Simulation summary

With r2SCAN+D3(BJ), we obtain for HgB2Si8N8 (P-3m1) a formation energy of 1.2 eV atom⁻¹. With DFT-PBEsol, we obtain for ordered Ba₀.₂₅Sr₀.₇₅Si₂ (R32, No. 155) a formation energy of -0.4 eV atom⁻¹.